Calculated properties

We ran a collision-limit estimate on PBE0-D3(BJ) on the gas-phase reaction [GaH2(SH)]2 → 2 GaH2(SH) (remark: not checked against measurements) and found that its upper limit of log10 k∞ (k∞ in s⁻¹) at 200 °C is 4.7, its upper limit of log10 k∞ (k∞ in s⁻¹) at 300 °C is 7.1 and its upper limit of log10 k∞ (k∞ in s⁻¹) at 400 °C is 8.8. When a pair made of carbon substituting for silicon and interstitial hydrogen in beta-silicon nitride (spin magnetic moments of 1 and 0 μB in charge states -2 and -3, respectively, metastable in charge state -3) is calculated with HISS + one-dimensional multiphonon theory with HSE06 coupling (remark: it has rearranged away from the named sites; one charge is never the lowest (negative U); the repulsion is overstated; such values missed their lab check badly, and real capture can be far faster), the direct multiphonon-emission cross section for conduction-band electron capture at 300 K, q = -2 is 1.1e-19 cm². When the aqueous cleavage of the B-N bond of B(OH)2-NHB(NH2)2 (a cluster model of boron nitride) by water (3 further explicit waters, in pure water, associative path) is calculated with PBE0-D3(BJ)/SMD//B3LYP-D4 (remark: this method missed its lab check; in ωB97M-V/SMD it lies below a neighboring minimum, so is no barrier from that side), the first transition-state free energy referenced to the reactants at infinite separation (boron–oxygen bond formation, 25 °C) is 57.7 kJ mol⁻¹. When adsorbed atomic O on the (111) surface of rhodium metal in No. 225 (surface: unreconstructed (557), step type: A, terrace width: 13.1 Å, step length per O: 8.0 Å, site: fcc hollow at step, coordination: 1 Rh (terrace) + 2 Rh (step foot)) is calculated with GGA-PBEsol, the vertical position with respect to the bulk-terminated step edge (positive upward) is -0.89 Å, the lateral offset from the unrelaxed step edge toward the lower terrace is 2.40 Å and the shortest oxygen-rhodium distance is 1.97 Å. When the gas-phase dissociative ionization e⁻ + Rh(C5Me5)(C2H4) → Rh(C2H4) + C5Me5⁺ + 2 e⁻ is calculated with PBE0-D3(BJ)//ωB97X-D3(BJ) (remark: not checked against measurements), the thermochemical reaction threshold ΔE(0 K) is 9.83 eV. When interstitial C (charge 0; spin moment 2 μB; 4.2 Å into the 4H-SiC from the interface at the Si face (0001) of 4H-SiC; nearest its centre are C at 0.0 Å, C at 1.4 Å and Si at 1.8 Å) in a stack of SiO2 on polar 4H-SiC surfaces is calculated with PBEsol on HSE06 geometries (remark: atoms' shifts narrowly missed their lab check; one small model of the interface), the defect-induced initial-state C 1s binding-energy shift averaged over 2 atoms 3.0 Å from the defect center is -0.02 eV, the defect-induced initial-state C 1s binding-energy shift averaged over 2 atoms 3.1 Å from the defect center is 0.19 eV, the initial-state Si 2p XPS shift produced by the defect at a single atomic site 3.1 Å from its center is 0.00 eV, the initial-state Si 2p XPS shift produced by the defect at a single atomic site 3.2 Å from its center is -0.04 eV, the initial-state C 1s XPS shift produced by the defect at a single atomic site 3.2 Å from its center is 0.22 eV and the initial-state Si 2p XPS shift produced by the defect at a single atomic site 3.4 Å from its center is 0.06 eV. We ran r²SCAN on HSE06 geometries on a pair made of substitutional carbon and interstitial fluorine in silicon (charge 0, spin 1/2, about Cs symmetry, nucleus: Si with 4 Si at 2.33 to 2.36 Å, 3.47 Å from the atom with the most spin, mean of 2 alike) (remark: this charge is never the stable one; probably depends on the cell's size) and found that its N↑ − N↓ in the atom's Voronoi cell is 0.012 electrons. We ran r²SCAN on a Ga atom (bonded to 4 O; 3.37 Å from the defect) at interstitial H (charge +1; as a hydroxyl; nearest metals Zn at 2.4 Å, In at 2.7 Å, In at 2.7 Å, In at 2.7 Å and Ga at 3.4 Å) in amorphous In-Ga-Zn-O (In:Ga:Zn = 3:1:2) (remark: not checked against measurements; a learned potential made the glass; without the cell's charged background, about 0.2 eV higher per unit of positive charge; with the core hole its sign may differ) and found that its initial-state Ga 1s binding energy relative to the average for gallium in the defect-free film is 0.09 eV and its Ga 1s binding energy shift in the initial-state approximation, relative to the same atom without the defect is 0.15 eV. We ran a mean-field microkinetic model on r²SCAN+rVV10//rev-vdW-DF2 (worse than guessing on published processes) on thermal ALD of CuAl2 on Al-terminated θ-CuAl2(001) from [Cu(iPr-amd)]2, then Al(CH3CH(CH2)CH3)3 (doses: 10 Pa for 2 s then 100 Pa for 10 s, with 5 s purges, iPr-amd: N,N'-diisopropylacetamidinate) (remark: this model missed its lab check; the precursor already loosens a ligand as it lands; the model has no sink for the precursor's carbon, so any that stays limits growth; saturation is unsure, as dense layers rebuild the surface; no growth of CuAl2, with solid AlN favoured; that may be false, as this functional puts deposition too far uphill; the co-reactant alone keeps depositing its own metal; not yet steady) and found that its net areal density of Al atoms added per cycle at 100 °C is 0.00 atoms/nm² and its net areal density of Cu atoms added per cycle at 100 °C is 0.00 atoms/nm². When the 84 O atoms in amorphous In-Ga-Zn-O (In:Ga:Zn = 1:1:4) (sample 2, generated by quenching, no defect introduced) is calculated with r²SCAN (remark: such values missed their lab check; a learned potential made the glass), the mean absolute ¹⁷O NQCC (C_Q) over all O nuclei is 2.97 MHz, the mean oxygen-17 quadrupolar coupling magnitude C_Q for the 22 atoms with 3 metal nearest neighbours is 4.37 MHz and the mean oxygen-17 quadrupolar coupling magnitude C_Q for the 62 atoms with 4 metal nearest neighbours is 2.47 MHz. When Co migration by the vacancy mechanism in VN in P-6m2 (on V's site, paired with a vacancy of V) is calculated with RPBE on r²SCAN geometries (remark: not checked against measurements; activation energies built on it missed their lab check), the migration barrier within the (001) plane is 2.04 eV, the Em (3D), upper bound is 2.74 eV and the maximum saddle-point energy of the dopant-moving jumps, with the lowest dopant–vacancy pair as zero is 1.76 eV. We ran r²SCAN+rVV10 on the reaction Si-CH3 + NH3 → Si-NH2 + CH4 of one molecule with one Si-CH3 bond in Si22C22O33H66 model of organosilicate glass (SiCOH) with a methyl-to-silicon ratio of 1 (single typical site: bond length 1.85 Å, Si under attack with 3 O and 1 C neighbors, departing C with 3 H and 1 Si neighbors and angles to the bond of 110°, 111° and 112°) (remark: barely checked against measurements; the glass is a bond-switching model; probably about 0.2 eV too low, to judge by coupled cluster on molecules) and found that its saddle-point energy (isolated molecule + pristine glass taken as zero) is 2.25 eV and its barrier height from the molecule's lowest-energy configuration adjacent to the bond is 2.18 eV.